| Formula | Symmetry | Case | Functional | Remark | Result |
|---|---|---|---|---|---|
| Zr₅Cu₃ | P4/mmm | - | r²SCAN | - | DOS near EF (about ±0.4 eV) 0.816 states/eV per atom |
| Rh₄CoGa₅ | P4/mmm | - | PET-OMat-S (machine-learned potential) | - | C44 69.85 GPa; Hill-averaged Poisson ratio 0.344; longitudinal wave velocity of the polycrystalline aggregate 5.030 km/s; speed of sound (shear waves, polycrystal) 2.454 km/s; Debye temperature ΘD from the average sound velocity 343.6 K |
| CsO | Cmce | (110) surface, 8.0 Å film | HSE | - | ionization potential 2.6 eV |
| Zn₄STe₃ | P3m1 | Au on the Zn site (site 4 of 4), substitution level 1/16 | r²SCAN | - | ΔE_sub 1.5 eV |
| MgCr₆P₄ | P-6m2 | neutral antisite Cr on the P sublattice (6-fold site), 33-atom supercell, elemental reference states | r²SCAN | doubtful: it includes the strain energy of another functional's geometry | E_form 3.6 eV |
| TiMnO₄ | P2₁/c | - | rMS-RPBEl | - | calculated maximum bandgap in the neighbourhood of the Fermi energy 1.063 eV; calculated HOMO-LUMO gap 1.063 eV |
| ZrMo3S8 | Imm2 | - | HSE12s | - | DOS near EF (about ±0.4 eV) 0.179 states/eV per atom |
| SrPtH₄ | Immm | - | WC | doubtful: it includes the strain energy of another functional's geometry | ΔHf -0.6 eV per atom |
| YPt₂Ge₂ | Cmme | Pb on the Ge site (4-fold site), substitution level 1/12 | HSE | - | DOS near EF (about ±0.4 eV) 0.410 states/eV per atom |
| Cu₄Hg₂Si₂Te₅S₃ | P1 | - | GGA-PBEsol | - | ΔHf -0.2 eV per atom |
| YScCu₂Ga₂(11-20) surface | P-3m1 | 6.4 Å thick film | r²SCAN | - | work function 4.2 eV |
| Mg₂Y₃Sc(101) surface | P4/mmm | 10.4 Å thick film | GGA-PBEsol | - | calculated band gap 0.0 eV |
| ZrMo₂B₄ | C2/m | W on the Mo site, substitution level 1/10 | GGA-PBEsol | - | ΔE_sub 0.2 eV |
| L12 FePd₃ | - | Si on the Pd site, substitution level 1/24 | GGA-PBEsol | doubtful: the average over energy may be far from the value at the Fermi level itself, and can even change the other way | DOS near EF (about ±0.4 eV) 1.015 states/eV per atom; spin polarisation in the vicinity of the Fermi level -59.10 % |
| LaGaSe2 | Pmc21 | (010) surface, 11.6 Å film | r²SCAN | - | ionization potential 3.4 eV |
| Pd₃AgZn | C2/m | - | PET-MAD-S 1.6 (machine-learned potential) | - | lowest zone-centre optic mode frequency (negative when imaginary) 62.30 1/cm |
| α-quartz SiO₂ | P3₂21 | Na on the Si site, Na doping level: 5.56% | r2SCAN+D3(BJ)-ATM | doubtful: the cell's symmetry or starting geometry may have kept it from a lower structure | total spin magnetic moment of the cell 3 μ_B; highest spin moment of any atom 0.595 μ_B |
| Mg₃Ni₂In₂(10-11) surface | R-3m | 11.5 Å thick film | r²SCAN | - | average nearest-neighbor distance ⟨dNN⟩ 2.644 angstrom; distance between the top and bottom atomic planes of the slab 9.763 angstrom; min. internuclear distance 2.579 angstrom |
| Y₂GeO₅ | C2/c | Co on the Ge site, substitution level 1/4 | r²SCAN | - | ΔE_sub 3.2 eV |
| InFeB2O6 | R-3 | Zn substituting for In, 1 in 4 | HSE | not the ground state | total spin magnetic moment of the cell 19 μ_B; highest spin moment of any atom 4.233 μ_B |
| HgZn4S3Se2 | Imm2 | - | MS0 | doubtful: it includes the strain energy of another functional's geometry | ΔHf -0.6 eV per atom |
| CaAuIn(100) surface | Pnma | 3.6 Å thick film | v2-sregTM | - | work function 2.9 eV |
| Sn₂Ge₅Si | Pmm2 | neutral antisite Sn on the Ge sublattice (site 1 of 5), 32-atom supercell, elemental reference states | PET-OMat-S (machine-learned potential) | - | E_form 0.2 eV |
| BiGaSe₃(110) surface | P2₁/m | 13.9 Å thick film | HSE | - | surface energy per unit area 0.2 J m⁻² |